Simulation summary

With DD-RSH-CAM, we obtain for Ir_Mg in cubic ordered Mg0.125Zn0.875Se (F-43m) (alloy with ordered site occupancies) an emission FWHM at 300 K for electron capture in charge state +1 of 0.35 eV.